[PET-OMat-S (machine-learned potential)] GaN2Y (P3m1, no. 156): lowest optical phonon at the zone centre (negative if imaginary) = 114.7 cm⁻¹
[MACE-MPA-0 (machine-learned potential)] Ba2NbO6Sb (Amm2, no. 38) (remark: doubtful: it relaxed to a cell whose proportions differ from the given one's by over 8%): lowest optical phonon at the zone centre (negative if imaginary) = -74.44 cm⁻¹
[MACE-MPA-0 (machine-learned potential)] GePt4Si (Pmmn, no. 59) (remark: doubtful: it relaxed to a cell whose proportions differ from the given one's by over 8%): lowest optical phonon at the zone centre (negative if imaginary) = -129.8 cm⁻¹
[r²SCAN] BiN2Th2 (I4/mmm, no. 139), P = 4 GPa: lowest optical phonon at the zone centre (negative if imaginary) = 62.96 cm⁻¹